Computed values

## Pa4NpO10 (R-3m)
r2SCAN meta-GGA results
worst-axis ρ_0λ: 601 ×10⁻¹⁶ Ω m²
transport spin polarisation: 100 %

## hexagonal cuprous phosphide
r2SCAN meta-GGA results
400–700 nm absorption cross section per volume of a sphere in water in the small-particle limit: 11 μm²/μm³
700–1350 nm absorption cross section per volume of a sphere in water in the small-particle limit: 3.4 μm²/μm³